Compound, Case, Method, Remark, "Relative electronic energy of TS1 (Si–O formation and H transfer, separated reactants set to zero) [kJ/mol]", ΔE_elec of the intermediate (adduct) vs. separated reactants [kJ/mol], "Electronic energy of the second transition state relative to the separated reactants (Si-O forms, Si-Si breaks, O-O breaks and H transfer) [kJ/mol]", Electronic energy of the post-reactive complex measured from the reactants at infinite separation [kJ/mol]
oxidative attack of H2SO5 on the Si–Si bond of Si(SiH3)F2–SiH3 (a cluster representing silicon) in water, "stepwise oxidation mechanism, with 3 additional explicit waters, etchant as a preformed complex at 1 M", ωB97M-V/SMD//B3LYP-D4, this method missed its lab check, 4.5, 4.0, 14.9, -594.3